cubic aluminum antimonide [#216], shear plane (111), shear direction [11-2], remaining stresses zero by DFT (r2SCAN) → minimum Al–Sb distance at maximum stress among atoms that are neighbors in the unstrained crystal 2.66 Å, max. Al-Sb interatomic distance at max. stress (zero-strain neighbor list) 2.74 Å